LC-ωPBE + transition-state theory with a kT/h prefactor gives a Si dangling bond (backed by three Si, a centre of the Pb family) near the interface of SiO$_{2}$ on Si$_{0.75}$Ge$_{0.25}$(110) coherently strained to Si (0.9 Å into the Si0.75Ge0.25 from interface 1, total charge 0, reaction: Si• + HF → Si-F + H) (remark: one path at one site in one model; the released atom ends up bonded, not free; not checked against measurements) a log10 of the zero-point-corrected forward rate per second (at 125 °C) of 0.6, a log10 of the zero-point-corrected forward rate per second (at 400 °C) of 5.9, a log10 of the zero-point-corrected reverse rate per second (at 125 °C) of -1.9 and a log10 of the zero-point-corrected reverse rate per second (at 400 °C) of 4.4.